DFT results

TM predicts that Bi8Se3 in R-3m, No. 166 (remark: doubtful: it includes the strain energy of another functional's geometry) has an E_f of -0.18 eV atom⁻¹.
PET-OMat-S (machine-learned potential) gives MnPt4Ni4 in I4/mmm, No. 139 an E_f of -0.13 eV atom⁻¹.
rev-vdW-DF2 predicts that C46H44N6Se2 in P-1, No. 2 (remark: doubtful: it includes the strain energy of another functional's geometry) has an E_f of 0.03 eV atom⁻¹.
optB88-vdW predicts that HfZrTaSe6 in R3, No. 146 has an E_f of -1.21 eV atom⁻¹.
DFT-r2SCAN predicts that SrAu2P2 in I4/mmm, No. 139 has an E_f of -0.49 eV atom⁻¹.
DFT-r2SCAN predicts that Rb2VBr2I4 in I4/mmm has an E_f of -1.35 eV atom⁻¹.
DFT-r2SCAN gives Zr2Ti2Si3 in C2/m, No. 12 an E_f of -0.63 eV atom⁻¹.
PET-OMat-S (machine-learned potential) predicts that NaScTe2 in R-3m, No. 166 has an E_f of -1.19 eV atom⁻¹.
BEEF-vdW predicts that SrCo2O3 in Cmmm, No. 65 has an E_f of -1.46 eV atom⁻¹.
r2SCAN+rVV10 gives Ti3PbO in Pm-3m, No. 221 an E_f of -1.17 eV atom⁻¹.
DFT-PBEsol predicts that Ni5PtSi3 in Amm2, No. 38 (remark: doubtful: it relaxed to a cell whose proportions differ from the given one's by over 8%) has an E_f of -0.60 eV atom⁻¹.
DFT-r2SCAN gives PtCu5Ti4 in P3m1, No. 156 (remark: doubtful: it includes the strain energy of another functional's geometry) an E_f of 0.07 eV atom⁻¹.